At the r2SCAN+rVV10 level, a (0001)-oriented rhombohedral HgGe2Sb2 surface (space group R-3m) shows a γ_surf of 0.59 J m⁻².

At the DD-RSH-CAM with spin-orbit coupling level, ZrSiO4 (space group I41/amd) shows a calculated VBM–CBM gap of 8.04 eV. In the lab, it shows a band gap of 6.5 eV (body-centred tetragonal, approximate).

According to r2SCAN, with independent particles, Fe3Se8 (space group R-3) has an extinction coefficient k of the film at 193 nm of 1.40 and a n (film, λ = 193 nm) of 1.96.

At the anisotropic Eliashberg theory in r2SCAN level, orthorhombic Al5Pt3Tb2 (space group Cmc2_1) shows a Tc (anisotropic Eliashberg, r2SCAN) of 1.1 K.

At the r²SCAN level, tetragonal AuPd3Mg2 (space group P4/mmm) shows a ρ of 9.78 g cm⁻³, an energy relative to competing phases of 56 meV atom⁻¹ and a density of states at the Fermi energy of 0.30 per eV per atom.

According to r²SCAN, a (101)-oriented orthorhombic Ag4Te5S surface (space group Pmmn) has a work function φ of 5.22 eV.

According to HSE, orthorhombic TaScSm2O7 (space group Imma) (remark: 4f levels left out) has a calculated VBM–CBM gap of 4.92 eV.

According to Boltzmann equation in r2SCAN, tetragonal Al4C2SeS (space group I-4) has a fraction of the phonon thermal conductivity carried by interband tunneling at 300 K (r2SCAN BTE) of 0.29 %, a ratio of maximum to minimum directional lattice thermal conductivity at 300 K from the Boltzmann transport equation with the r2SCAN functional of 1.07, a κ_lat along the lowest-conductivity axis (T = 300 K, BTE, r²SCAN) of 32.61 W/mK, a mean relative phonon linewidth at 300 K (BTE, r2SCAN) of 0.35 % and an isotropic average of the lattice thermal conductivity tensor at 300 K (Boltzmann transport, r2SCAN meta-GGA) of 33.40 W/mK.